monoclinic Mg2Cu4Zn3 (space group C2/m) | r2SCAN | zz component of the Mg electric-field-gradient tensor in its principal axis system -0.36 ×10²¹ V/m² | EFG asymmetry (Mg) 0.54 | modulus of the magnesium nuclear quadrupole coupling e²Qq/h 1.71 MHz | highest ν_NQR(Mg) 0.489 MHz